Computed values

With r2SCAN meta-GGA, we obtain for ferroelectric orthorhombic (Pca2_1) HfO2 with 3.12% uncompensated oxygen vacancies (per O site) (unclamped Hf32O62 supercell, homogeneous polarization inversion via centrosymmetric Pbcm, O shifting across the cation planes) (remark: not checked against measurements) a polarization switching barrier of 163.2 meV per formula unit, an energy of the switched state referenced to the as-built state, dopants staying on the same sites of 0.0 meV per formula unit and a Psp (half the switching charge along c) of 68.3 μC/cm².
With DD-PBE0 on HSE06 geometries, we obtain for C_Si–V_Si in β-Si3N4 [No. 176] (charge 0, spin 1, about C1 symmetry, nucleus: Si with 4 N at 1.72 to 1.74 Å, 1.72 Å from the atom with the most spin) (remark: the ground state is unsure) a Voronoi atomic spin population ρ of 0.003 electrons.
Calculations on heavily S-doped GaN (P6₃mc) at a doping level of 9.2×10²⁰ cm⁻³ (2.08% of N replaced) (neutral dopants in a periodic supercell, undoped r2SCAN lattice parameters, without SOC) with LAK on r²SCAN geometries (remark: not checked against measurements) yield a penetration of the Fermi level into the rigid conduction band of the undoped host filled with as many electrons of 1.134 eV and a D(EF) for rigid bands of the pure host at matched electron density of 1.7e+21 per eV per cm³.
Calculations on the oxidation reaction between H2O2(aq) and the silicon-germanium bond of Si(OSiH3)2(GeH3)-GeH3 (cluster representation of SiGe with its native oxide on top) (3 additional explicit water molecules, 1 M etchant, stepwise oxidation) with r²SCAN-D4/SMD//B3LYP-D4 (remark: this method missed its lab check; in ωB97M-V/SMD it lies below a neighboring minimum, so is no barrier from that side) yield an activation free energy ΔG‡ from the isolated reactants to TS1 at 25 °C (H transfer with formation of the Si-O bond) of 54.9 kJ/mol.
Calculations on Sr_Ga in wurtzite GaN (charge state -1) with r²SCAN + T-matrix (remark: not checked against measurements; the defect's scattering is probably a little low; a weak resonance can come from the cell's size) yield a frequency of resonant phonon scattering of 2.7 THz.
Calculations on tetragonal (P42/nmc) HfO2 with Ba on 3.12% of the cation sites and compensating vacancies on 1.56% of the O sites (clamped to the polar phase's (001) plane at -1% biaxial strain, in its own lowest orientation, one quasi-random Hf31BaO63 cell) with HSE06 on r²SCAN+rVV10 geometries (remark: not checked against measurements; the tetragonal cell is distorted, and is tetragonal only on average) yield a calculated bandgap (counting any defect levels) of 5.88 eV.
Calculations on BaPdSb2 [No. 63] (r²SCAN geometry, a < c < b setting) with LAK + Boltzmann transport with a constant relaxation time (remark: the same calculation in r2SCAN missed its lab check on Hall coefficients for a constant mean free path; without dispersion, so weakly bound layers or chains may lie too far apart; so anisotropic that a polycrystal's value can lie far from the mean) yield an ordinary low-field Hall coefficient RH for B ∥ a at 295 K (negative for electrons) of -6.74 ×10⁻¹⁰ m³/C, an ordinary Hall coefficient for B ∥ b and ωcτ ≪ 1 at 295 K (RH < 0 for electrons) of 2.67 ×10⁻¹⁰ m³/C, an ordinary part of the weak-field Hall coefficient at 295 K for H//c (RH < 0 if electron-like) of 10.7 ×10⁻¹⁰ m³/C and an orientationally averaged weak-field ordinary Hall coefficient at 295 K of 2.21 ×10⁻¹⁰ m³/C.
Calculations on dissociation of adsorbed SiHF3 into SiHF2* and F* on Si-terminated Mo3Si(110) with rev-vdW-DF2 (remark: not checked against measurements) yield a reaction energy relative to isolated adsorbed species, without coadsorbate interactions of 0.01 eV.
With transition-state theory on rev-vdW-DF2//r²SCAN+rVV10, we obtain for the etch step (*Si)2(*SiF)GeF + HF(g) → (*Si)2GeF2 + *SiHF (HF breaking the Ge-Si dimer bond; Ge in place of the reacting Si atom) on silicon (100)-(2×1) with a single fluorine on each dimer atom (1.18 nm² surface cell) (remark: r2SCAN+rVV10 missed its lab check on barriers) a log10 of the rate in s⁻¹ at which a free site reacts over the barrier with the gas at 1 Torr, 25 °C of -14.9, a log10 of the rate in s⁻¹ at which a free site reacts over the barrier with the gas at 1 Torr, 250 °C of -7.2, a log10 of the rate in s⁻¹ at which a free site reacts over the barrier with the gas at 1 Torr, 600 °C of -3.0, a log10 k_ads→TS (s⁻¹) at 25 °C, adsorbed state as reactant of -10.5, a log10 k_ads→TS (s⁻¹) at 250 °C, adsorbed state as reactant of -0.4 and a log10 k_ads→TS (s⁻¹) at 600 °C, adsorbed state as reactant of 5.0.
With RPBE//rev-vdW-DF2, we obtain for the elementary step SiH3SiH* + * → SiH3* + SiH* on Si-terminated TaSi2(10-12) an activation barrier relative to the adsorbed reactant of 0.63 eV.
With DFT (PBEsol), we obtain for a superlattice of alternating (111) layers of perovskite SrTiO3 and BaTiO3 (R3m symmetry, 1/3 cation layers per period, zero-stress geometry, a ≤ b ≤ c in pseudocubic notation, single-domain state at constant strain and 0 K) (remark: the same calculation in r2SCAN+rVV10 missed its lab check; functionals disagree over twofold along one direction; the cell is polar, so this may be a frozen ferroelectric's response; omits the quantum motion that keeps real SrTiO3 non-polar) an average static dielectric constant of 80.8, a static k value (out of plane) of 45.9, an a-axis static dielectric constant of 81.0, a b-axis static dielectric constant of 81.0 and a static dielectric constant along c of 80.4.
With B2GP-PLYP-D3(BJ)//ωB97X-D3(BJ), we obtain for the gas-phase dissociative ionization e⁻ + Ir(allyl)(CO)2 → Ir(CO)2⁺ + allyl + 2 e⁻ (remark: not checked against measurements; a ground state's spin is unsure) a thermochemical threshold Eth(0 K) of 12.19 eV.